{"compound": "surface reaction MoO₂Cl₂_ads → MoOCl₂_ads + O_ads on Mo(110) with 10.7 × 10¹⁴ cm⁻² of preadsorbed H", "system": "1.12 nm² cell", "method": "harmonic transition-state theory on rev-vdW-DF2", "remark": "this method missed its lab check on clean surfaces' barriers; the layer rearranges into a higher form than its reference, and a lower one may exist; it may split as it lands; may be too fast, as any rise to the separated fragments isn't counted", "log10 of the forward rate constant in s⁻¹ (200 °C)": 10.5, "log10 of the forward rate constant in s⁻¹ (300 °C)": 11.0, "log10 of the forward rate constant in s⁻¹ (400 °C)": 11.4}
{"compound": "the reaction Ta(N(CH3)2)4(NH2)* → Ta(HN(CH3)2)(N(CH3)2)3(NH)* on N-terminated ε-TaN(10-11)", "method": "harmonic transition-state theory on rev-vdW-DF2", "remark": "this method missed its lab check on barriers", "log10 of the forward rate constant in s⁻¹ (200 °C)": 2.7, "log10 of the forward rate constant in s⁻¹ (300 °C)": 4.4, "log10 of the forward rate constant in s⁻¹ (400 °C)": 5.6, "log10 of the backward rate constant in s⁻¹ (300 °C)": 1.2}
{"compound": "MoNF* dissociation to MoN* and F* on the Mo/N termination of β-Mo₂N(001)", "method": "harmonic transition-state theory on rev-vdW-DF2", "remark": "this method missed its lab check on barriers", "log10 of the forward rate constant in s⁻¹ (200 °C)": 0.2, "log10 of the forward rate constant in s⁻¹ (300 °C)": 2.4, "log10 of the forward rate constant in s⁻¹ (400 °C)": 4.0, "log10 of the backward rate constant in s⁻¹ (300 °C, per site at unit coverages)": 8.8}
{"compound": "reaction Pt(CH3)3(Cp)* + H* → Pt(CH3)3* + CpH* on Si-terminated PtSi(011) (axes b < a < c)", "method": "harmonic transition-state theory on r²SCAN+rVV10//rev-vdW-DF2", "remark": "the same calculation in rev-vdW-DF2 missed its lab check on barriers; the path may rise further; a much lower path may exist; only an estimate, as no saddle converged", "log10 of the forward rate constant in s⁻¹ (200 °C, per site at unit coverages)": -0.9, "log10 of the forward rate constant in s⁻¹ (300 °C, per site at unit coverages)": 1.2, "log10 of the forward rate constant in s⁻¹ (400 °C, per site at unit coverages)": 2.8, "log10 of the backward rate constant in s⁻¹ (300 °C, per site at unit coverages)": -19.6}
{"compound": "*CCHCCHCHO + *O → *CCHCCHCO + *OH on Ru(0001)", "method": "harmonic transition-state theory on optB88-vdW//rev-vdW-DF2", "remark": "the same calculation in rev-vdW-DF2 missed its lab check on barriers", "log10 of the forward rate constant in s⁻¹ (200 °C, per site at unit coverages)": -3.4, "log10 of the forward rate constant in s⁻¹ (300 °C, per site at unit coverages)": -0.5, "log10 of the forward rate constant in s⁻¹ (400 °C, per site at unit coverages)": 1.5, "log10 of the backward rate constant in s⁻¹ (300 °C, per site at unit coverages)": 2.6}
{"compound": "the reaction cyclo[CH(O)CH2CH2CHCHCH2CH2CH]* + O* → cyclo[C(O)CH2CH2CHCHCH2CH2CH]* + OH* on Cu(111)", "method": "harmonic transition-state theory on r²SCAN+rVV10//rev-vdW-DF2", "remark": "the same calculation in rev-vdW-DF2 missed its lab check on barriers", "log10 of the forward rate constant in s⁻¹ (200 °C, per site at unit coverages)": 4.0, "log10 of the forward rate constant in s⁻¹ (300 °C, per site at unit coverages)": 5.7, "log10 of the forward rate constant in s⁻¹ (400 °C, per site at unit coverages)": 6.9, "log10 of the backward rate constant in s⁻¹ (300 °C, per site at unit coverages)": -3.6}
{"compound": "*SiH₂F₂ → *SiHF₂ + *H on Mo₃Si(110) (Si-terminated)", "method": "harmonic transition-state theory on rev-vdW-DF2", "remark": "this method missed its lab check on barriers; no saddle was found on the path", "log10 of the forward rate constant in s⁻¹ (200 °C)": 9.5, "log10 of the forward rate constant in s⁻¹ (300 °C)": 10.2, "log10 of the forward rate constant in s⁻¹ (400 °C)": 10.8, "log10 of the reaction probability per collision from the gas (300 °C)": 0.0}
{"compound": "dissociation of Al(acac)I* into Al(acac)* and I* on Al/Ir-terminated IrAl(110)", "system": "acac: acetylacetonate", "method": "harmonic transition-state theory on r²SCAN+rVV10//rev-vdW-DF2", "remark": "the same calculation in rev-vdW-DF2 missed its lab check on barriers; DFT didn't follow the whole path", "log10 of the forward rate constant in s⁻¹ (200 °C)": 12.2, "log10 of the forward rate constant in s⁻¹ (300 °C)": 12.6, "log10 of the forward rate constant in s⁻¹ (400 °C)": 12.9, "log10 of the backward rate constant in s⁻¹ (300 °C, per site at unit coverages)": 7.8}
{"compound": "the reaction CH3NHCHCH* → CH3NCHCH* + H* on Co/Si-terminated CoSi(100)", "method": "harmonic transition-state theory on rev-vdW-DF2", "remark": "this method missed its lab check on barriers", "log10 of the forward rate constant in s⁻¹ (200 °C)": 5.8, "log10 of the forward rate constant in s⁻¹ (300 °C)": 7.0, "log10 of the forward rate constant in s⁻¹ (400 °C)": 7.8, "log10 of the backward rate constant in s⁻¹ (300 °C, per site at unit coverages)": 6.4}
{"compound": "the reaction SiH2N(C(CH3)(NCH3))(CH3)* → SiHN(C(CH3)(NCH3))(CH3)* + H* on Ir(111)", "method": "harmonic transition-state theory on rev-vdW-DF2", "remark": "this method missed its lab check on barriers; the saddle is mainly another motion than the bond's breaking", "log10 of the forward rate constant in s⁻¹ (200 °C)": 12.8, "log10 of the forward rate constant in s⁻¹ (300 °C)": 12.8, "log10 of the forward rate constant in s⁻¹ (400 °C)": 12.8, "log10 of the backward rate constant in s⁻¹ (300 °C, per site at unit coverages)": 4.7}
{"compound": "H loss from SiH₂I₂* to give SiHI₂* and H* on the Si-terminated (210) facet of TiSi (axis convention b < c < a)", "method": "harmonic transition-state theory on r²SCAN+rVV10//rev-vdW-DF2", "remark": "the same calculation in rev-vdW-DF2 missed its lab check on barriers; it probably has a faster way to split", "log10 of the forward rate constant in s⁻¹ (200 °C)": 11.0, "log10 of the forward rate constant in s⁻¹ (300 °C)": 11.3, "log10 of the forward rate constant in s⁻¹ (400 °C)": 11.6, "log10 of the reaction probability per collision from the gas (300 °C)": 0.0}
{"compound": "reaction cyclo[CH2CH2CH2CH2CH]* → cyclo[CH2CH2CH2CHCH]* + H* on Al-terminated γ-TiAl(110)", "method": "harmonic transition-state theory on RPBE//rev-vdW-DF2", "log10 of the forward rate constant in s⁻¹ (200 °C)": 3.6, "log10 of the forward rate constant in s⁻¹ (300 °C)": 5.2, "log10 of the forward rate constant in s⁻¹ (400 °C)": 6.3, "log10 of the backward rate constant in s⁻¹ (300 °C, per site at unit coverages)": 2.7}